Simulation summary

Within r2SCAN, YTiSbO₆ in P-31c is found to have a ρ of 5.23 g/cc, an energy above the lowest-energy combination of other phases of 19 meV per atom and an E_coh of 5.97 eV/atom. Within r2SCAN, Y₂MgRh₂ in Immm is found to have a ρ of 6.51 g/cc, an energy above the lowest-energy combination of other phases of 2 meV per atom, an E_coh of 4.91 eV/atom and a DOS(EF) of 0.52 per eV per atom.